Simulation summary

r2SCAN shifted to the HSE06 gap predicts that IrCoNb₂Ge₂ in #6 has a calculated excess of the optical onset over the energy gap of 0.51 eV, an optical absorption edge at 10 μm⁻¹ (direct transitions only) of 2.29 eV, a direct-transition absorption coefficient α(589 nm) of 3.0 per μm and an ideal solar conversion efficiency of a 0.5 micron thick PV cell without phonon-assisted absorption of 19.0 %.

r2SCAN shifted to the HSE06 gap predicts that Y6MnGe2S14 in P3 has a calculated excess of the optical onset over the energy gap of 0.02 eV, an optical absorption edge at 10 μm⁻¹ (direct transitions only) of 3.78 eV, a direct-transition absorption coefficient α(589 nm) of 0.00 per μm and an ideal solar conversion efficiency of a 0.5 micron thick PV cell without phonon-assisted absorption of 7.7 %.

r2SCAN+rVV10 shifted to the HSE06 gap predicts that IrInSe₃ in #148 has a calculated excess of the optical onset over the energy gap of 0.37 eV, an optical absorption edge at 10 μm⁻¹ (direct transitions only) of 1.28 eV, a direct-transition absorption coefficient α(589 nm) of 27 per μm and an ideal solar conversion efficiency of a 0.5 micron thick PV cell without phonon-assisted absorption of 19.1 %.

r2SCAN shifted to the HSE06 gap predicts that TlAgIrF6 in C2 has a calculated excess of the optical onset over the energy gap of 0.08 eV, an optical absorption edge at 10 μm⁻¹ (direct transitions only) of 2.07 eV, a direct-transition absorption coefficient α(589 nm) of 13 per μm and an ideal solar conversion efficiency of a 0.5 micron thick PV cell without phonon-assisted absorption of 11.2 %.

r2SCAN shifted to the HSE06 gap predicts that ThCuLiSe₃ in #63 has a calculated excess of the optical onset over the energy gap of 0.37 eV, an optical absorption edge at 10 μm⁻¹ (direct transitions only) of 3.18 eV, a direct-transition absorption coefficient α(589 nm) of 0.00 per μm and an ideal solar conversion efficiency of a 0.5 micron thick PV cell without phonon-assisted absorption of 11.2 %.

r2SCAN shifted to the HSE06 gap predicts that Pu₄Na₃O₁₂ in #2 has a calculated excess of the optical onset over the energy gap of 0.19 eV, an optical absorption edge at 10 μm⁻¹ (direct transitions only) of 2.95 eV, a direct-transition absorption coefficient α(589 nm) of 0.00 per μm and an ideal solar conversion efficiency of a 0.5 micron thick PV cell without phonon-assisted absorption of 14.8 %.

r2SCAN+U shifted to the HSE06 gap predicts that Li₂MoP₂O₈ in #9 has a calculated excess of the optical onset over the energy gap of 0.07 eV, an optical absorption edge at 10 μm⁻¹ (direct transitions only) of 3.77 eV, a direct-transition absorption coefficient α(589 nm) of 1.6 per μm and an ideal solar conversion efficiency of a 0.5 micron thick PV cell without phonon-assisted absorption of 15.6 %.

r2SCAN+rVV10 shifted to the HSE06 gap predicts that C28H24N6NiO4S4 in P-1 has a calculated excess of the optical onset over the energy gap of 0.08 eV, an optical absorption edge at 10 μm⁻¹ (direct transitions only) of 2.43 eV, a direct-transition absorption coefficient α(589 nm) of 0.080 per μm and an ideal solar conversion efficiency of a 0.5 micron thick PV cell without phonon-assisted absorption of 14.7 %.

r2SCAN shifted to the HSE06 gap predicts that RhPbNa₂F₈ in #10 has a calculated excess of the optical onset over the energy gap of 0.07 eV, an optical absorption edge at 10 μm⁻¹ (direct transitions only) of 4.44 eV, a direct-transition absorption coefficient α(589 nm) of 1.5 per μm and an ideal solar conversion efficiency of a 0.5 micron thick PV cell without phonon-assisted absorption of 16.7 %.

r2SCAN+rVV10 shifted to the HSE06 gap gives ordered CdTe₀.₂₅S₀.₇₅ in #160 a calculated excess of the optical onset over the energy gap of 0.03 eV, an optical absorption edge at 10 μm⁻¹ (direct transitions only) of 3.26 eV, a direct-transition absorption coefficient α(589 nm) of 2.4 per μm and an ideal solar conversion efficiency of a 0.5 micron thick PV cell without phonon-assisted absorption of 16.1 %.

r2SCAN+rVV10 shifted to the HSE06 gap gives C9H3F5O2 in P-1 a calculated excess of the optical onset over the energy gap of 0.05 eV, an optical absorption edge at 10 μm⁻¹ (direct transitions only) of 3.65 eV, a direct-transition absorption coefficient α(589 nm) of 0.00 per μm and an ideal solar conversion efficiency of a 0.5 micron thick PV cell without phonon-assisted absorption of 0.7 %.

r2SCAN+rVV10 shifted to the HSE06 gap gives YSbSe₃ in #148 a calculated excess of the optical onset over the energy gap of 0.37 eV, an optical absorption edge at 10 μm⁻¹ (direct transitions only) of 2.28 eV, a direct-transition absorption coefficient α(589 nm) of 2.8 per μm and an ideal solar conversion efficiency of a 0.5 micron thick PV cell without phonon-assisted absorption of 19.2 %.

r2SCAN+rVV10 shifted to the HSE06 gap gives ScSr₃Sb₃ in #14 a calculated excess of the optical onset over the energy gap of 0.01 eV, an optical absorption edge at 10 μm⁻¹ (direct transitions only) of 2.07 eV, a direct-transition absorption coefficient α(589 nm) of 14 per μm and an ideal solar conversion efficiency of a 0.5 micron thick PV cell without phonon-assisted absorption of 27.5 %.

r2SCAN+rVV10 shifted to the HSE06 gap predicts that NbVS4 in Pm has a calculated excess of the optical onset over the energy gap of 0.02 eV, an optical absorption edge at 10 μm⁻¹ (direct transitions only) of 1.17 eV, a direct-transition absorption coefficient α(589 nm) of 18 per μm and an ideal solar conversion efficiency of a 0.5 micron thick PV cell without phonon-assisted absorption of 30.9 %.

r2SCAN+U shifted to the HSE06 gap gives NiLi₅Si₂O₈ in #5 a calculated excess of the optical onset over the energy gap of 0.07 eV, an optical absorption edge at 10 μm⁻¹ (direct transitions only) of 2.81 eV, a direct-transition absorption coefficient α(589 nm) of 0.00 per μm and an ideal solar conversion efficiency of a 0.5 micron thick PV cell without phonon-assisted absorption of 8.8 %.

r2SCAN+U shifted to the HSE06 gap predicts that CoNaRbO₃ in #15 has a calculated excess of the optical onset over the energy gap of 0.04 eV, an optical absorption edge at 10 μm⁻¹ (direct transitions only) of 2.47 eV, a direct-transition absorption coefficient α(589 nm) of 0.00 per μm and an ideal solar conversion efficiency of a 0.5 micron thick PV cell without phonon-assisted absorption of 18.2 %.

r2SCAN shifted to the HSE06 gap gives La₄As₂O₄S₅ in #1 a calculated excess of the optical onset over the energy gap of 0.12 eV, an optical absorption edge at 10 μm⁻¹ (direct transitions only) of 3.46 eV, a direct-transition absorption coefficient α(589 nm) of 0.00 per μm and an ideal solar conversion efficiency of a 0.5 micron thick PV cell without phonon-assisted absorption of 7.5 %.

r2SCAN+U shifted to the HSE06 gap gives RuNi₂AgO₆ in #146 a calculated excess of the optical onset over the energy gap of 0.12 eV, an optical absorption edge at 10 μm⁻¹ (direct transitions only) of 1.35 eV, a direct-transition absorption coefficient α(589 nm) of 47 per μm and an ideal solar conversion efficiency of a 0.5 micron thick PV cell without phonon-assisted absorption of 29.3 %.

r2SCAN shifted to the HSE06 gap predicts that Bi₄Ni₄ZrHf₂ in #121 has a calculated excess of the optical onset over the energy gap of 0.54 eV, an optical absorption edge at 10 μm⁻¹ (direct transitions only) of 1.43 eV, a direct-transition absorption coefficient α(589 nm) of 63 per μm and an ideal solar conversion efficiency of a 0.5 micron thick PV cell without phonon-assisted absorption of 14.0 %.

r2SCAN shifted to the HSE06 gap predicts that Ru₂Ba₅O₁₀ in #20 has a calculated excess of the optical onset over the energy gap of 0.12 eV, an optical absorption edge at 10 μm⁻¹ (direct transitions only) of 2.86 eV, a direct-transition absorption coefficient α(589 nm) of 0.00 per μm and an ideal solar conversion efficiency of a 0.5 micron thick PV cell without phonon-assisted absorption of 8.6 %.

r2SCAN+rVV10 shifted to the HSE06 gap predicts that CeCsPo₂ in #166 has a calculated excess of the optical onset over the energy gap of 0.89 eV, an optical absorption edge at 10 μm⁻¹ (direct transitions only) of 3.27 eV, a direct-transition absorption coefficient α(589 nm) of 0.24 per μm and an ideal solar conversion efficiency of a 0.5 micron thick PV cell without phonon-assisted absorption of 8.1 %.

r2SCAN shifted to the HSE06 gap predicts that BiTlP₂S₆ in #4 has a calculated excess of the optical onset over the energy gap of 0.19 eV, an optical absorption edge at 10 μm⁻¹ (direct transitions only) of 3.09 eV, a direct-transition absorption coefficient α(589 nm) of 0.00 per μm and an ideal solar conversion efficiency of a 0.5 micron thick PV cell without phonon-assisted absorption of 6.6 %.

r2SCAN+rVV10 shifted to the HSE06 gap predicts that Cs2La2PaS6 in C2/m has a calculated excess of the optical onset over the energy gap of 0.05 eV, an optical absorption edge at 10 μm⁻¹ (direct transitions only) of 2.17 eV, a direct-transition absorption coefficient α(589 nm) of 4.7 per μm and an ideal solar conversion efficiency of a 0.5 micron thick PV cell without phonon-assisted absorption of 17.6 %.

r2SCAN shifted to the HSE06 gap gives terbium(III) selenide in #62 (remark: 4f levels left out) a calculated excess of the optical onset over the energy gap of 0.71 eV, an optical absorption edge at 10 μm⁻¹ (direct transitions only) of 2.31 eV, a direct-transition absorption coefficient α(589 nm) of 6.0 per μm and an ideal solar conversion efficiency of a 0.5 micron thick PV cell without phonon-assisted absorption of 15.3 %.